Formula & Case & Method & Remark & NQCC C_Q for Ga-71 [MHz] \\
\hline
amorphous InGaZnO$_4$ quenched at 270 K/ps & Ga atom (bonded to 4 O; 3.81 Å from the defect) at interstitial H (charge -1; as a hydroxyl; nearest metals Ga at 2.5 Å, Zn at 2.6 Å, Zn at 2.7 Å, In at 2.7 Å and Zn at 2.8 Å) & LAK on r2SCAN geometries & such values missed their lab check; a learned potential made the glass; it may ionize in a larger cell; metals trap two of the electrons, and in HSE06 such forms are almost never as stable as charge +1; includes a lasting rearrangement of the glass & 22.1 \\